First-principles data

optB88-vdW run on tetragonal Au5Zn3 (space group P4/mmm, no. 123), biaxially strained by +1.5% in the (001) plane finished: electronic DOS in a window of about ±0.2 eV centered on the Fermi energy = 0.241 states/eV per atom
MACE-MPA-0 (machine-learned potential) run on orthorhombic Ir2PtNi (space group Pmm2, no. 25) finished: E_form = 0.00 eV atom⁻¹
DFT (r2SCAN) run on hexagonal Hf6CdBi2 (space group P-62m, no. 189) finished: ρ_calc = 13.05 g/cm³, average nearest-neighbor distance = 2.906 Å, a = 7.751 Å, c-axis lattice parameter = 3.917 Å, mean bond length between the Cd site and its 6 nearest neighbours = 2.750 Å
DFT (r2SCAN) run on Ti4Ga2S (space group C2/m) finished: ρ_calc = 5.372 g/cm³, average nearest-neighbor distance = 2.379 Å, a = 10.37 Å, cell length b = 3.471 Å, c-axis lattice parameter = 7.422 Å, ∠(a, c) of the conventional cell = 122.8 deg
LAK run on tetragonal WGe2 (space group I4/mmm, no. 139), biaxially strained by +3.6% in the (001) plane finished: electronic DOS in a window of about ±0.2 eV centered on the Fermi energy = 0.148 states/eV per atom, E_strain = 47.82 meV atom⁻¹, average in-plane normal stress (+ tensile, − compressive) = 12.89 GPa
DFT (r2SCAN) run on rhombohedral Be2BO3H (space group R-3c, no. 167), biaxially strained by +3% in the (0001) plane finished: calculated direct gap Eg,dir = 6.550 eV
DFT-PBEsol run on monoclinic WHf2O6 (space group C2, no. 5) (remark: doubtful) finished: E_form = -2.53 eV atom⁻¹
PBEsol+D3(BJ) run on orthorhombic BeSiN2 (remark: doubtful: it includes the strain energy of another functional's geometry) finished: E_form = -1.38 eV atom⁻¹
DFT-PBEsol run on triclinic Ag2ScAlSTe3 (space group P1, no. 1), at the lattice parameters of Ag2AlGaSTe3 finished: calculated bandgap energy = 1.22 eV
hybrid DFT (HSE06) run on rhombohedral CdFeC2O6 (space group R-3, no. 148), opposite spins on successive (0001) layers finished: largest on-site spin moment = 3.711 Bohr magnetons
DFT (r2SCAN) run on hexagonal Ca2AgCuAs2 (space group P-6m2, no. 187) (remark: doubtful: the gap is so narrow that the bands may be inverted) finished: hole conductivity effective mass (directional harmonic mean) = 0.069 m0
DFT-PBEsol run on Y3Ru2Pb (space group P4/mmm) finished: lowest zone-center optical phonon frequency (negative if imaginary) = 49.16 cm⁻¹
DFT-PBEsol run on tetragonal UFe4Si4 (space group I4/m, no. 87) (remark: not the ground state) finished: a = 7.564 Å, c-axis lattice parameter = 4.132 Å, ρ_calc = 8.060 g/cm³, average nearest-neighbor distance = 2.319 Å, longest U bond length in the first coordination shell = 3.145 Å
AM05 run on hexagonal Y2NbCu6 (space group P6/mmm, no. 191) finished: electronic DOS in a window of about ±0.2 eV centered on the Fermi energy = 0.672 states/eV per atom
TM run on tetragonal TiRu3 (space group I4/mmm, no. 139) finished: electronic DOS in a window of about ±0.2 eV centered on the Fermi energy = 1.239 states/eV per atom, average Fermi velocity = 3.319 10⁵ m/s
PET-OMat-S+D3(BJ) (machine-learned potential) run on monoclinic Al4SiO8 (space group C2/m, no. 12), biaxially strained by -1.2% in the (001) plane finished: E_strain = 3.307 meV atom⁻¹, average in-plane normal stress (+ tensile, − compressive) = -4.504 GPa
rVV10 run on triclinic Fe2As2N3Br3 (space group P1, no. 1) finished: E_form = 0.02 eV atom⁻¹
HSE06+D3(BJ) run on phenanthrene (C14H10), external pressure of 6 GPa (remark: doubtful: the cell isn't fully relaxed) finished: calculated bandgap energy = 3.13 eV
DFT-PBEsol run on Ni12AlP3 (space group P4/mmm), -0.8% biaxial strain in the (100) plane finished: volume = 10.3 Å3/atom
GW (G0W0 from r2SCAN) run on monoclinic C4H10F4PbS2 (space group P2_1/c, no. 14) finished: calculated direct gap Eg,dir = 5.157 eV
rVV10 run on monoclinic C25H23NS (space group C2, no. 5) finished: ρ_calc = 1.327 g/cm³, average nearest-neighbor distance = 1.154 Å, a = 17.93 Å, cell length b = 6.958 Å, c-axis lattice parameter = 17.23 Å, ∠(a, c) of the conventional cell = 120.6 deg
DFT-PBEsol run on WV2O6 (space group C2), no spin finished: a = 9.858 Å, cell length b = 5.653 Å, c-axis lattice parameter = 6.340 Å, ρ_calc = 3.589 g/cm³, average nearest-neighbor distance = 1.792 Å [expt.: WV2O6 (trirutile, P42/mnm): density 6.64 g/cm³ (powder, X-ray density)]
HSE06+D3(BJ) run on rhombohedral NiS2 (space group R-3m, no. 166) (remark: doubtful: it relaxed to a cell whose proportions differ from the given one's by over 8%) finished: calculated direct gap Eg,dir = 1.047 eV
PET-MAD-S 1.6 (machine-learned potential) run on triclinic Nb3VAu2 (space group P1, no. 1) (remark: without LO-TO splitting) finished: highest-frequency Γ mode without LO–TO splitting = 236 cm⁻¹